First-principles data

At the GGA-PBE level, C1 Fe2 Lu1 Si1 (space group Cmcm) shows a formation energy of -0.55 eV/atom.